DFT results

## tetragonal LaCo2GeSi (space group I4mm)
PBEsol results
theoretical band gap: 0.00 eV

## hcp Au (space group P63/mmc)
WC results
density of states within about 0.4 eV of the Fermi level: 0.295 states/eV per atom

## TiCoSi (space group P4/nmm)
BEEF-vdW results
remark: without LO-TO splitting
highest zone-center phonon frequency: 415 cm⁻¹

## trigonal Be2PbZnTe4 (space group P3m1)
HSE06 results
theoretical band gap: 0.82 eV

## monoclinic YScC (space group P2/m)
PBEsol results
density of states within about 0.2 eV of the Fermi level: 0.906 states/eV per atom
shear modulus (Hill average): 32.82 GPa
Young's modulus (Hill average): 85.08 GPa
Poisson's ratio (Hill average): 0.296
longitudinal speed of sound in a polycrystal: 5.271 km/s
transverse speed of sound in a polycrystal: 2.837 km/s

## monoclinic AsSBr (space group P21/m)
HSE06+D3 results
remark: without LO-TO splitting
highest zone-center phonon frequency: 382 cm⁻¹

## trigonal ordered MoS0.75Se0.5Te0.75 (space group P3m1)
optB88-vdW results
volume: 22.3 Å³ per atom

## La3Ni2Au2 (space group C2/m)
rev-vdW-DF2 results
density of states within about 0.4 eV of the Fermi level: 0.747 states/eV per atom

## Ge3TeSe8 (space group R-3m), on the lattice of Sn3TeSe8
rVV10 results
density of states within about 0.4 eV of the Fermi level: 0.590 states/eV per atom

## LiZrIrPb (space group F-43m), on the lattice of LiZrIrSn
r2SCAN results
mean distance to the nearest neighbour: 2.796 Å
mean distance from the Pb site to its 8 nearest neighbours: 2.796 Å

## tetragonal ZrInSe (space group P4/nmm)
MVS results
density of states within about 0.2 eV of the Fermi level: 0.412 states/eV per atom

## hexagonal Pd5Cu (space group P-62m)
HSE06 results
theoretical band gap: 0.00 eV

## rhombohedral Mo2AuC (space group R-3m)
SOGGA results
density of states within about 0.2 eV of the Fermi level: 0.627 states/eV per atom
mean Fermi velocity: 4.114 10⁵ m/s

## monoclinic CaSn5Te6 (space group C2/m)
PBEsol results
density: 6.175 g/cm³
mean distance to the nearest neighbour: 3.146 Å
lattice constant a: 7.721 Å
lattice constant b: 13.38 Å
lattice constant c: 7.726 Å
β of the conventional cell: 109.4 °

## trigonal TiPtSe4 (space group P-3m1)
rVV10 results
bulk modulus: 45 GPa

## B19 MoRh
PBEsol results
lattice constant a: 4.381 Å
lattice constant b: 2.721 Å
lattice constant c: 4.780 Å
density: 11.59 g/cm³
mean distance to the nearest neighbour: 2.683 Å
shortest distance from Rh to its first shell of neighbours: 2.683 Å